compound & symmetry & theory & remark & result \\
\hline
Ho3Si3O10F & P2_1/c, No. 14 & DFT-r2SCAN & - & mean Bader basin volume (Ho) 12.9 Å³; mean Bader basin volume (Si) 2.8 Å³; mean Bader basin volume (O) 14.7 Å³; mean Bader basin volume (F) 12.7 Å³ \\
ZnGa2Al3 & P-1 & DFT-r2SCAN & metallic, and in good metals electrons carry most of the heat & bulk over shear modulus 4.52; longitudinal sound speed 4.53 km/s; transverse sound speed 1.87 km/s; mean sound speed 2.12 km/s; Debye temperature 250 K; minimum lattice thermal conductivity 0.72 W/(m K) \\
In3Sn2 & Immm, No. 71 & DFT-r2SCAN & - & electrons per atom (filled shells, Sn 5p) 2.3; band centre from the Fermi level (filled shells, Sn 5p) -3.10 eV \\
Bi2MgS4 & R-3m, No. 166 & r2SCAN+rVV10 & - & gap slope with pressure -117 meV/GPa; theoretical gap slope with log volume 4.18 eV; theoretical least direct gap slope with log volume 4.18 eV; hydrostatic bulk modulus 35.7 GPa \\